Computed values

We ran r2SCAN+rVV10 on rescaled r2SCAN geometries on the V_Si–P complex in VSi$_{2}$ in P6$_{2}$22 (P with 5 V and 9 Si neighbors) (remark: not checked against measurements) and found that its interstitial P–vacancy binding energy without zero-point correction (positive = attractive) is 6.48 eV and its trapping energy of interstitial phosphorus at the vacancy (positive if trapping is favourable, including r2SCAN zero-point energy) is 6.50 eV.